Simulation summary

r2SCAN+SOC run on Ti2GaC in R3m, (11-20) surface, 4.6 Å film finished: mean density of states in a window of roughly ±0.2 eV centred on EF = 0.797 states/eV per atom